Computed values

## Mg₄LaY (F4̄3m), substitutional calcium impurity at the yttrium site (Ca_Y), 1 of 8 replaced
MS0 results
remark: doubtful: it includes the strain energy of another functional's geometry
substitution energy: -0.03 eV

## Fe6Co, (11-20) film, about 10 Å thick ({321} on the underlying cubic axes), with Mn for the outermost Fe
r²SCAN results
work function: 4.19 eV

## BaCaCu2Si2 (P-3m1), neutral Ca vacancy, 24-atom cell
PBEsol results
remark: doubtful: the average over energy may be far from the value at the Fermi level itself, and can even change the other way
density of states within about 0.4 eV of the Fermi level: 0.656 states/eV per atom

## InSn2 (I4/mmm)
MACE-MPA-0 (machine-learned potential) results
energy of formation: 0.02 eV per atom

## Cu₂SnSSe₂ (Cmc2₁), (110) slab, 11.8 Å thin film
r²SCAN+D3(BJ)-ATM results
calculated smallest direct gap: 0.401 eV

## Fe₄ZnGa (C2/m), (110) slab, 10.5 Å thin film
HISS results
net moment: 1.89 μB per atom

## Hf₂AgS₄ (Fd3̄m), substitutional gold impurity at the silver site (Au_Ag), 25% Au doping
optB88-vdW results
density of states within about 0.4 eV of the Fermi level: 0.375 states/eV per atom

## Sc₅Hf₃N₈ (R3̄m), substitutional oxygen impurity at the nitrogen site (O_N) (next to 3 Hf and 3 Sc), 1 of 16 replaced
r²SCAN results
density of states within about 0.4 eV of the Fermi level: 0.220 states/eV per atom

## Sr2Au4Ga3Al (P-4m2), neutral Ga vacancy (5-fold site), 30-atom cell, from the pure elements
PBEsol results
defect formation energy: 1.36 eV

## InGa₄AsSb₄ (R3m)
HSE06 results
calculated band gap: 0.00 eV

## Ir₈Co (I4/mmm), (100) slab, 16.1 Å thin film
PBEsol results
mean distance to the nearest neighbour: 2.616 Å
distance between the film's outermost nuclei: 14.58 Å
shortest distance between two atoms: 2.534 Å

## Mg₅Y (R32), (101̄0) slab, 9.6 Å thin film
PBEsol results
density of states within about 0.2 eV of the Fermi level: 0.801 states/eV per atom